Q: What does DFT-r2SCAN give for NaBaMn4As4 (space group P4/mmm)?
A: The ρ_calc is 5.23 g/cm3, the decomposition energy ΔEd (compound minus competing phases) is 27 meV/atom, the cohesive energy is 3.51 eV/atom and the N(EF) is 0.16 per eV per atom.